Simulation summary

With r2SCAN, we obtain for Ga2AlN3 (Immm) a K0 of 257 GPa.
Calculations on Ag2SnSi (Pmn21) with rev-vdW-DF2 yield a volume of 20.7 Å3/atom.
With r2SCAN, we obtain for Mg2SnSiN4 (#5) (under biaxial strain of +3.6% in the (001) plane, other dimensions fixed) a mean nearest-neighbour (NN) spacing of 1.928 Å, a minimum first-shell coordination distance d_min of Mg of 2.120 Å and a distance from magnesium to the furthest atom in its first coordination sphere of 2.209 Å.
With HSE06@PBE, we obtain for Ba2CdHgTe4 (#31) a computed electronic band gap of 1.62 eV.
Calculations on MgPbS2 (#160) with WC yield a volume of 28.5 Å3/atom.
Calculations on Li3In (Fm-3m) with r2SCAN+D3(BJ) yield a computed electronic band gap of 0.00 eV.
Calculations on Mg2SnGeN4 (Pc) with HSE06@PBE yield a computed electronic band gap of 2.81 eV.
With optB88-vdW, we obtain for TiCo2Ni (#123) an E_form of -0.38 eV per atom.